Calculated properties

Task: estimate the DD-PBE0 on HSE06 geometries result for Mn on Ga's site next to a vacancy of Ga in wurtzite GaN in P63mc (charge +1, spin 2, about C1 symmetry, nucleus: Ga with 4 N at 1.93 to 1.97 Å, 6.1 Å from the atom with the most spin) (remark: a state with opposed spins is lower; the ground state is unsure).
Answer: e²qQ/h for ⁶⁹Ga 14.5 MHz and spin density integrated over the atom's Voronoi cell -0.006 electrons